Computed values

NaAgCl₂ in P3̄m1, No. 164 by PET-OMat-S (machine-learned potential) => ΔH_f -1.3 eV atom⁻¹
ordered In₀.₂₅Ga₀.₇₅Sb in P4̄m2, No. 115 by PET-OMat-S+D3(BJ) (machine-learned potential) => ΔH_f -0.1 eV atom⁻¹